| crystal | symmetry | case | method | remark | result |
|---|---|---|---|---|---|
| amorphous phase of In-Ga-Zn-O with 2:2:1 cation stoichiometry | - | Ga atom (bonded to 4 O at 1.81 to 1.89 Å), defect-free, quenched sample 5 | HSE06 on r2SCAN geometries | such values missed their lab check; a learned potential made the glass | NQCC C_Q for Ga-71 7.5 MHz |
| clean copper (111) surface | - | bis(ethylcyclopentadienyl)ruthenium adsorbed on a full inhibitor layer of 1-octanethiol (bound by OctSH → C8H17S* + ½ H2; 6.1 per nm²), less one molecule per cell,, 1.48 nm² cell | rev-vdW-DF2//r2SCAN+rVV10 | not checked against measurements | E_ads of the molecule (negative = bound) -0.58 eV |
| amorphous phase of In-Ga-Zn-O with 5:1:3 cation stoichiometry | - | In atom (bonded to 6 O; 3.97 Å from the defect) at an O vacancy holding two H (charge +2; as one H on metal and a hydroxyl; the missing O was bonded to 2 In and 1 Zn; nearest metals In at 2.0 Å, In at 2.1 Å, Zn at 2.3 Å, In at 3.2 Å and Zn at 3.3 Å) | LAK on r2SCAN geometries | such values missed their lab check, which had only other elements; a learned potential made the glass | ¹¹⁵In quadrupolar coupling constant C_Q 117 MHz |
| a-Ta2O5 slab with 4.7 surface OH per nm² | - | reaction O-H* + Ru(tmm)(CO)3 → O-Ru(CO)3(tmm·H)* (Ru(tmm)(CO)3 = tricarbonyl(trimethylenemethane)ruthenium) at a full inhibitor layer of bis(dimethylamino)dimethylsilane (bound by SiMe2(NMe2)2 + H* → SiC4H12N* + C2H7N; 3.1 per nm²), 1.27 nm² cell, gas at 10 Pa | transition-state theory on HSE06-D3(BJ)//r2SCAN+rVV10 | not checked against measurements; an upper limit; from a constrained structure, not a true saddle; one patch of a glass that a learned potential made; the slab has a lower form; the true top may be higher; with estimated vibrations | log10 of the rate constant from the adsorbed state in s⁻¹ at 250 °C -12.5 |
| *SiHN(CH3)2 → *SiN(CH3)2 + *H on t-WSi2(112) (tetragonal phase, Si-terminated) | - | - | RPBE//rev-vdW-DF2 | not checked against measurements; the surface itself rearranges | reaction energy at infinite separation of the adsorbed species -0.07 eV |
| Pca21-phase HfO2 doped with 6.25% Gd and 3.12% Ti (cation-site basis) and containing 1.56% compensating O vacancies (O-site basis) | - | stress-free, one quasi-random Hf29Gd2TiO63 cell, uniform polarization reversal with the polar and spacer layers swapping roles | HSE06 on r2SCAN+rVV10 geometries | not checked against measurements; may be too low, as this method's own top may lie elsewhere; another path to the same state is lower | transition-state energy for polarization switching, relative to the initial polar state 44.2 meV per formula unit |
| monoclinic ordered Ga0.125Al0.875N | Cm | point defect Ru_Al, an ordered alloy, on the 4b site with 4 N neighbours at a mean 1.89 Å | r²SCAN | the spin is unsure | number of unpaired electrons (q = +3) 2; number of unpaired electrons (q = +2) 1; number of unpaired electrons (q = +1) 0.0; number of unpaired electrons (q = 0) 1; number of unpaired electrons (q = -2) 3; on-site magnetic moment of Ru in the +3 charge state, integrated over the PAW sphere 1.12 Bohr magnetons |
| hydroxyl-terminated α-Al2O3(0001) (15.3 μ-OH/nm²) | - | band of the bend of OH bonded to two Al and Mo (the 3rd highest in wavenumber of 4 such; one mode per cell) at the reacting site after the step O-H* + MoOCl4 → O-MoOCl3* + HCl, 1.4 nm² cell | rev-vdW-DF2 | not checked against measurements; the product may have lower forms | absolute IR intensity A per cell (E-field perpendicular to the surface) 0.3 km/mol |
| α-AlF3 (11-20) | - | reaction Al* + pyridine(g) → Al(py)* (py = pyridine) at a top Al atom (originally bonded to 5 F), 1.39 nm² cell | r2SCAN+rVV10 | not checked against measurements | reaction energy of the ligand's uptake -2.10 eV |
| La on Hf's site in a stack of monoclinic HfO2(010) between Pt(111) electrodes | - | 10.5 Å from the electrode's outer plane at interface 2, in the monoclinic HfO2, at a site bonded to 7 O, 9.4×10¹³ per cm² | LAK | one site in one model; run without spin; not checked against measurements | defect formation energy at the Fermi energy of the electrode relative to double-hcp lanthanum and hcp hafnium 2.69 eV |
| α-quartz SiO2 | P3221 | Hg on Si's site, net spin 0 μB at charge 0 and 1 μB at charge -1, in a metastable form at charge -1 | HISS | this method missed its lab check | ε(0/-1) − Ev 4.03 eV; Ec − ε(0/-1) 4.95 eV |
| amorphous InGaZnO4 generated with a cooling rate of 270 K/ps | - | metal atom (of those within 4 Å) whose 1s level changes most at an O vacancy (charge +2) | LAK ΔSCF on r2SCAN geometries | not checked against measurements; a learned potential made the glass; without the cell's charged background, about 0.2 eV higher per unit of positive charge; most sites include a lasting rearrangement of the glass | average Zn 2p chemical shift for zinc bonded to 3 O (5 sites, relative to the mean zinc binding energy in the defect-free film) 0.57 eV; average Zn 2p chemical shift for zinc bonded to 4 O (6 sites, relative to the mean zinc binding energy in the defect-free film) 0.42 eV |
| isolated system of one neutral copper atom and one neutral tin atom | - | lowest electronic state found, spin-unrestricted | scalar-relativistic MP2 | unlike r2SCAN's | net number of unpaired electrons at 1.6 Å 3 |
| gaseous VO(OH)3 | - | name: trihydroxooxovanadium | ωB97M-V without VV10//ωB97X-D3(BJ) | - | electric dipole moment 1.70 D |
| bare monoclinic HfO2(001) | - | O atom (in CH3O; bonded to C, and to Hf of the surface; accepting an H bond from O) of reacted MeOH (split into CH3O (on Hf) and H (on O)), coverage 0.95 per nm² | HSE06 ΔSCF on r2SCAN+rVV10 geometries | its lab check passed, but had no case like this; the surface is metastable, as it has a lower form; other products may be lower | O 1s core ionization energy (relative to the vacuum level of the surface with no adsorbate, calibrated using one experimental peak) 536.94 eV; O 1s CLS relative to the substrate component 0.89 eV |
| the gas-phase dissociative electron attachment e⁻ + Ti(OiPr)2 → Ti(OiPr) + OiPr⁻ | - | - | B2GP-PLYP-D3(BJ)//ωB97X-D3(BJ) | not checked against measurements; a ground state's spin is unsure | 0 K thermochemical limit for the reaction 3.44 eV |
| single Mo adatom on Ru_1ML/Mo(110) (pseudomorphic) | - | - | GGA-PBEsol | the same calculation in r2SCAN+rVV10 missed its lab check on metal adatoms; the added element's arrangement is assumed | adatom adsorption energy E_ads (gas-phase atom as zero, negative if bound) -6.247 eV |
| borophosphosilicate glass (Si28B6P4O75, B:P:Si = 3:2:14) | - | reaction P=O + NH3 → P(NH2)-OH of one molecule with one P=O bond, lowest found in a search over such bonds | PBE0-D3(BJ) on r2SCAN+rVV10 geometries | the same calculation in r2SCAN+rVV10 missed its lab check on reaction energies; the glass is a bond-switching model | reaction energy ΔE referenced to the isolated molecule and the bare glass, negative if favorable -0.24 eV |
| gas-phase WCl5 + SiH(CH3)3 ligand-exchange product complex before dissociation into WHCl4 and SiCl(CH3)3 | - | doublet | ωB97X-D3(BJ) | - | ΔS(298 K, 1 bar) relative to separated reactants -158.0 J/(mol K); total Hirshfeld charge of the reactant 1 fragment -0.18 e; net unpaired spin population on the atoms from the first reactant 1.01 |
| surface dissociation step Si2(ad) → 2 Si(ad) on ruthenium(0001) | - | - | optB88-vdW//rev-vdW-DF2 | the same calculation in rev-vdW-DF2 missed its lab check; an adsorbate's atoms are at most weakly bonded to each other | activation energy (Ea) relative to the adsorbed reactant state 0.19 eV |
| the aqueous cleavage of the Ge-N bond of Ge(OH)3-NHGeH3 (a cluster model of germanium oxynitride) by OH⁻ | - | 3 further explicit waters, etchant at 1 mol/L, associative path | LC-ωPBE-D3(BJ)/SMD//B3LYP-D4 | this method missed its lab check | maximum Gibbs energy rise from the reactants or any minimum to a later transition state at 25 °C 38.6 kJ/mol; lg(k/s⁻¹) per bond from Eyring theory at 25 °C and c(etchant) = 1 mol/L 6.0 |
| gaseous SeO2Br2⁻ | - | doublet, anion of: dibromodioxoselenium | ωB97X-D3(BJ) | - | Hirshfeld charge on Se 0.47 e; Hirshfeld (stockholder) charge of each O atom -0.40 e; Hirshfeld (stockholder) charge of each Br atom -0.34 e; Hirshfeld Nα − Nβ for the Se atom 0.19; spin population (Hirshfeld) of each oxygen atom 0.07; spin population (Hirshfeld) of each bromine atom 0.34 |
| gaseous RhCp(thf) | - | name: (cyclopentadienyl)(tetrahydrofuran)rhodium | ωB97X-D3(BJ) | - | ZPE 5.536 eV |
| amorphous phase of In-Ga-Zn-O with 2:1:1 cation stoichiometry | - | Ga atom (neighbours O at 1.87, 1.87 and 1.89 Å; H at 1.54 Å; nearest metal In at 3.00 Å; 1.54 Å from the defect) at interstitial H (charge -1; as H on metal; nearest metals Ga at 1.5 Å, In at 2.3 Å, In at 2.9 Å, In at 3.1 Å and In at 3.3 Å) | r²SCAN | not checked against measurements; a learned potential made the glass; usually not the lowest form at this charge; includes a lasting rearrangement of the glass; without the cell's charged background, about 0.2 eV higher per unit of positive charge; with the core hole its sign may differ | initial-state contribution to the Ga 1s binding energy shift from the average over Ga atoms in the defect-free film 0.46 eV; initial-state Ga 1s core-level shift (CLS) from the same atom's binding energy in the pristine structure 0.26 eV |